Computed values

Formula, Space group, Case, Method, Remark, Result
a-InGaZnO4, -, "Ga atom (bonded to 4 O at 1.83 to 1.86 Å) (the lower in coupling of 2 such), defect-free, melt-quenched sample 1", DFT (r2SCAN), such values missed their lab check; a learned potential made the glass, C_Q(⁷¹Ga) -10.3 MHz; EFG tensor asymmetry 0.89
an O vacancy in amorphous In-Zn oxide (In:Zn = 2:1), -, 168-atom sample no. 1, DD-PBE0, a learned potential made the glass; not checked against measurements, "Ec − E(+2/0), lowest-energy site for each charge state -0.10 eV"
(10-10) surface of β-Si3N4 covered with NH2 (4.5 nm⁻²) and NH (4.5 nm⁻²), -, "reaction NH2* + aniline → NHPh* + NH3 (surface group's replacement), 1.32 nm² surface cell", RPBE//r²SCAN+rVV10, not checked against measurements, "Ea (from the adsorbed state) 1.99 eV; ΔE‡ relative to separated reactants 2.12 eV; reverse barrier height measured from the adsorbed product state 1.68 eV; overall barrier Eb (biggest climb from any state to a downstream state, up to and including desorption) 2.12 eV"
amorphous SiO2 with 4.1×10¹⁴ OH/cm², -, "reaction O-H* + MoCl5 → O-MoCl4* + HCl at a full inhibitor layer of 2,2,6,6-tetramethyl-3,5-heptanedione (enol) (bound by Hthd + OH* → C11H19O2* + H2O; 1.4 per nm²), A = 1.45 nm², P = 10 Pa", transition-state theory on optB88-vdW//r²SCAN+rVV10, not checked against measurements; one patch of a glass that a learned potential made; the reference layer relaxed to a lower form; the slab has a lower form; with estimated vibrations, "Arrhenius activation energy for reaction from the adsorbed state (400 °C) 1.03 eV; log10 of the surface reaction rate constant relative to the adsorbed state, k in s⁻¹, T = 400 °C 3.5; log10 of the rate constant of the reverse reaction in s⁻¹ at 400 °C 10.0; log10 of the reactive sticking probability at 400 °C -7.7"
monoclinic HfO2, P21/c, "interstitial Ru, charge +3, spin 1/2, about Ci symmetry, nucleus: Hf with 7 O at 2.03 to 2.22 Å, 3.83 Å from the atom with the most spin, mean of 2 alike", r²SCAN on HSE06 geometries, hardly checked against measurements for such a metal; the isotropic part lacks core polarization, isotropic component of the ¹⁷⁷Hf hyperfine tensor 7.89 MHz; ¹⁷⁷Hf dipolar HFC A_dip (A∥ = A_iso + 2A_dip) 0.96 MHz
bare Ru(0001), -, "reaction Hf(NMe2)4 → C8H23HfN4* + H* (by C-H scission; Hf(NMe2)4 = tetrakis(dimethylamido)hafnium) at a full inhibitor layer of methoxytrimethylsilane (bound by SiMe3(OMe) → SiC4H11O* + ½ H2; 2.5 per nm²), less one molecule per cell,, 1.57 nm² cell, gas at 10 Pa", transition-state theory on optB88-vdW//r²SCAN+rVV10, "not checked against measurements; a higher saddle may lie on the way; an unconfirmed saddle; the inhibitors move aside, over an unknown barrier; with estimated vibrations", "Arrhenius activation energy for reaction from the adsorbed state (250 °C) 0.43 eV; log10 of the surface reaction rate constant relative to the adsorbed state, k in s⁻¹, T = 250 °C 8.9; log10 of the reactive sticking probability at 250 °C -2.9"
otherwise H-passivated Si(001)-(2×1) surface, -, "band of the Si-Si stretch of SiH3 bonded to Si (mixed with the motion of the slab's own bonds; one mode per cell) at the reacting site after the step Si2H6(g) → SiH3* + SiH3* (at neighbouring atoms of two dimers in one row (bare Si and bare Ge)), 2.4 nm² supercell", r²SCAN+rVV10, the product may have lower forms, average bond length for the stretching mode 2.348 Å; Cartesian harmonic force constant k coupling the two atoms along their bond 8.7 eV/Å²
wurtzite Al0.75Sc0.25N(0001) sandwiched between short-circuited Co(0001) electrodes, -, "ordered-alloy slab of 8 cation planes, minority cations forming zigzag chains, hcp Co strained to be commensurate with the slab, abrupt single-domain approximation", PBEsol on r²SCAN+rVV10 geometries, the same calculation in r2SCAN+rVV10 missed its lab check; an electrode reconstructed; includes any change in the interface's bonding, ΔφBn on switching P from pointing toward the electrode to pointing away from it -0.27 eV